Computed values

gaseous SiH(NEt2)2, name: bis(diethylamido)hydridosilicon | binary-encounter-Bethe (BEB) theory on G0W0 levels//ωB97X-D3(BJ) (remark: not checked against measurements) | total electron-impact ionization cross section Q_ion(50 eV) 31.4 Å² | total electron-impact ionization cross section Q_ion(70 eV) 32.9 Å² | total electron-impact ionization cross section Q_ion(100 eV) 31.7 Å² | total electron-impact ionization cross section Q_ion(200 eV) 24.8 Å² | total electron-impact ionization cross section Q_ion(500 eV) 14.4 Å² | total electron-impact ionization cross section Q_ion(1000 eV) 8.66 Å²
reaction Rh(EtCp)(cod)* → Rh(cyclo[C(CHCH3)CHCHCHCH])(cod)* + H* on Rh(100), cod: 1,5-cyclooctadiene | r2SCAN+rVV10//rev-vdW-DF2 (remark: the same calculation in rev-vdW-DF2 missed its lab check) | transition-state level on the energy profile, with the gas-phase reactant as zero -2.24 eV
reaction H2O* + Cl* → HCl* + OH* on Mo(110) precovered with 5.3 Cl per nm², surface cell area 1.12 nm² | rev-vdW-DF2 (remark: this method missed its lab check on clean surfaces' barriers; the saddle has no imaginary mode on a rigid slab; the layer rearranges into a higher form than its reference, and a lower one may exist; the clean surface's value is doubtful) | transition-state destabilisation relative to the clean surface, both energies referenced to the gas (positive = less stable) 0.35 eV
otherwise adsorbate-free Ge(001)-(2×1), reaction GeH3* → GeH2* + H* (decomposition of an adsorbed fragment; the group's H moves to a surface Ge atom that is three or more bonds from its site) at the two atoms of one dimer (Ge-GeH3 and Sn-H), 2.56 nm² surface cell | HSE06-D3(BJ)//r2SCAN+rVV10 (remark: not checked against measurements) | reaction energy 0.61 eV | reaction energy to the product at the most stable site found -0.31 eV
AlN (wurtzite), In content 8.33% and Lu content 8.33% of cation sites, σ = 0, Al40In4Lu4N48 SQS (one configuration), lowest path found for P reversal of 48 f.u., no constraint on the path | r2SCAN+rVV10 | volume per cation at the transition state 22.72 Å3 | c/a ratio in the transition-state geometry 1.596 | calculated band gap E_g (at the transition state) 3.32 eV
an extra Co atom in amorphous MgAl2O4, charge +1, Fermi level at mid-gap, mean over cells' lowest sites | DD-PBE0 on r2SCAN geometries (remark: not checked against measurements; a learned potential made the glass) | solution energy (atomic Co reference) -2.40 eV
B4C (Cm, No. 8), Ag interstitial defect (Ag_{i}) | r2SCAN with HSE06 band edges (remark: a lower state may be missing; the guest may have taken a host atom's site) | lowest stable defect charge state -3 e
Hf substituted at the Ti position in non-crystalline Ti38B25N37, unweighted average over sites | r2SCAN meta-GGA (remark: not checked against measurements; a learned potential made the glass) | E_f of the substitutional defect relative to bulk Hf and bulk Ti 0.33 eV
amorphous Al2O3/amorphous SiO2 heterostructure, O atom (bonded to 2 Si at 1.62 Å with an angle of 125°; 2.6 Å from the defect's centre; 1.3 Å into the amorphous SiO2 from the interface) at interstitial H (charge -1; 3.8 Å into the amorphous SiO2 from the interface) in a stack | r2SCAN ΔSCF on HSE06 geometries (remark: atoms' shifts narrowly missed their lab check; one small model of the interface; atoms move off their sites) | O 1s chemical shift relative to the same atom in the absence of the defect -1.04 eV
Pb-doped GaN (P63mc, 2.78% of Ga sites substituted, 1.2×10²¹ cm⁻³), periodic impurity array (q = 0), undoped r2SCAN latt. params., site sym. 3m | r2SCAN meta-GGA (remark: not checked against measurements) | ⟨d_NN⟩ around Pb 2.223 Å | min. NN distance of Pb 2.212 Å | longest first-neighbour distance around the lead atom 2.257 Å | displacement of the Pb atom from its ideal lattice site 0.04 Å | spin magnetic moment per dopant atom 0.93 μ_B | mean NN distance d_NN of the replaced atom (undoped host) 1.948 Å
ZrN (Fm-3m, No. 225), Ca diffusion by exchange with a vacancy, on the Zr sublattice, in a pair with one Zr vacancy | r2SCAN meta-GGA (remark: not checked against measurements) | E_b(solute–vacancy), with E_b > 0 for attraction 0.02 eV
cubic BN, Co-for-B substitution (Co_{B}), charge +1, spin 1/2, about Cs symmetry, nucleus: Co with 4 N at 1.74 to 1.75 Å, part of the defect and with the most spin | PBEsol on HSE06 geometries (remark: transition-metal guests' couplings missed their lab check; the orbital term is left out, and may be large) | one-third of the trace of the ⁵⁹Co hyperfine tensor -59.4 MHz | ⁵⁹Co anisotropic HFCC T (A_∥ = a_iso + 2T) -135 MHz
reaction ScCp3(g) + 5/2 SiH2Cl2(g) → ScSi(s) + 3 CpH(g) + 3/2 SiHCl3(g) + 1/2 HCl(g) | optB88-vdW//rev-vdW-DF2 (remark: this method missed its lab check, putting depositions too far uphill) | electronic energy of reaction 1.96 eV | reaction free energy at 200 °C with each gas at 1 bar 0.95 eV | reaction free energy at 300 °C with each gas at 1 bar 0.73 eV | reaction free energy at 400 °C with each gas at 1 bar 0.51 eV
the gas-phase protolysis WH3(O)F + H2 → WH4(O) + HF | collision-limit rate theory on PW6B95-D3(BJ)//ωB97X-D3(BJ) (remark: the same calculation in ωB97M-V missed its lab check on rates; no saddle was found, and the real rate may be far lower) | decadic logarithm of an upper limit on the reaction rate constant in cm³ per molecule per second at 100 °C in the high-pressure limit -34.2 | decadic logarithm of an upper limit on the reaction rate constant in cm³ per molecule per second at 200 °C in the high-pressure limit -28.6 | decadic logarithm of an upper limit on the reaction rate constant in cm³ per molecule per second at 300 °C in the high-pressure limit -25.0 | decadic logarithm of an upper limit on the reaction rate constant in cm³ per molecule per second at 400 °C in the high-pressure limit -22.4
sapphire (Al2O3), Ca-for-Al substitution (Ca_{Al}), charge +1, spin 1, about C1 symmetry, nucleus: Al with 6 O at 1.80 to 2.05 Å, 2.0 Å from the atom with the most spin, mean of 2 alike | HSE06 hybrid DFT (remark: the isotropic part lacks core polarization) | smallest-magnitude principal component of A(²⁷Al) -7.00 MHz | aluminum-27 A-tensor principal value ranked second by magnitude -7.37 MHz | ²⁷Al principal hyperfine constant A_ii (largest in magnitude) -8.11 MHz
RhSi (Pnma), Br migration by the interstitial mechanism, at rest Br takes a site of Si and pushes that atom out, at the highest saddle for diffusion along [010], Br next to 2 Rh and 3 Si, host Si displaced off the lattice sites | r2SCAN meta-GGA | energy ħω of the lower of the two Br modes transverse to the diffusion path (frozen lattice) 24 meV | ħω of Br (stiffer of two modes perpendicular to the path, fixed host) 32 meV
InGaZnO4 (P2/m, No. 10), Sn-for-In substitution adjacent to a Zn-on-Ga antisite (Sn_{In}–Zn_{Ga}), ordered cation arrangement, at the In site with 6 O nearest neighbours, mean distance 2.19 Å, net magnetization 1 μB in charge state +1 and 0 μB in charge state 0 | r2SCAN meta-GGA (remark: one charge would lose its carrier to a band; from an extrapolated curve; such values missed their lab check) | relaxation energy in charge state +1, from the equilibrium geometry of charge state 0 0.34 eV | mean number of phonons emitted (Huang–Rhys factor) on relaxing in charge state +1 from the charge 0 geometry 6.6
amorphous In-Ga-Zn-O (In:Ga:Zn = 3:2:1), O atom (neighbours Zn at 1.90 Å (which has 4 O), In at 2.08 Å (5 O), In at 2.10 Å (6 O)), undefected host, quenched structure no. 6, broadening width 1 eV, energies corrected to reproduce the experimental peak in ZnO | r2SCAN with half a core hole (remark: such values missed their lab check; a learned potential made the glass) | O K-edge onset energy (σ = 0.25 Mb) 530.89 eV | centre of gravity of the oxygen K-edge X-ray absorption spectrum over 528–548 eV 538.64 eV | O K-edge XAS peak position (1st of 3 peaks) 532.7 eV | position of the 2nd of 3 oxygen K-edge absorption peaks 536.9 eV | O K-edge absorption peak energy (3rd of 3 peaks) 540.0 eV
the gas-phase protolysis SiH(N(CH3)2)(NH2)2 + NH3 → Si(N(CH3)2)(NH2)3 + H2 | ωB97X-D3(BJ) | activation entropy at 298 K and 1 bar relative to the separated reactants on the singlet surface -168.8 J/(mol K) | ZPE correction to the singlet barrier height measured from the isolated reactants -1.3 kJ mol⁻¹
V_O in a-In-Sn-Zn-O (In:Sn:Zn = 3:1:2), over 22 sampled electron-trap-capable sites, E_C − E_F = 0 eV | DD-PBE0 (remark: a learned potential made the glass; not checked against measurements) | fraction of sites with stable charge state +2 73 % | fraction of sites with stable charge state 0 27 %
amorphous In-Ga-Zn oxide (In:Ga:Zn = 2:3:1), O atom (bonded to 1 In, 1 Ga and 2 Zn; 2.91 Å from the defect) at an O vacancy (charge 0; the missing O was bonded to 2 Ga and 1 Zn; nearest metals Ga at 0.9 Å, Ga at 2.0 Å, Zn at 2.2 Å, Zn at 2.9 Å and Ga at 3.2 Å) | r2SCAN meta-GGA (remark: such values missed their lab check; a learned potential made the glass; includes a lasting rearrangement of the glass) | nuclear quadrupole coupling constant C_Q of ¹⁷O 2.87 MHz | quadrupole asymmetry parameter η 0.76
BaF2 (Fm-3m, No. 225), fluorite, sheared on the (111) plane in the [11-2] direction, all other stresses relaxed to zero | r2SCAN meta-GGA (remark: not checked against measurements; approximate; only a few wavevectors were tested) | Cauchy stress at the first lattice instability (soft-phonon type) 7.07 GPa | engineering shear strain γ at first instability 27.2 %
baddeleyite-type HfO2, Sc-for-Hf substitution adjacent to a Li interstitial defect (Sc_{Hf}–Li_{i}), charge +1, spin 1/2, about C1 symmetry, nucleus: Hf with 7 O at 2.03 to 2.27 Å, 2.27 Å from the atom with the most spin | DD-PBE0 on HSE06 geometries (remark: the isotropic part lacks core polarization) | A_iso(¹⁷⁷Hf) -10.7 MHz | ¹⁷⁷Hf anisotropic hyperfine parameter b (A∥ = a + 2b) -0.33 MHz
Ga-Zn-O in the amorphous phase (Ga:Zn at. ratio 1:1), O atom (neighbours Ga at 1.83 Å (which has 4 O), Ga at 1.86 Å (4 O), Zn at 2.03 Å (4 O)), melt-quench model no. 6, without defects | HSE06 ΔSCF on r2SCAN geometries (remark: not checked against measurements; a learned potential made the glass) | O 1s core-level shift (CLS) from the mean O binding energy in the pristine film -0.07 eV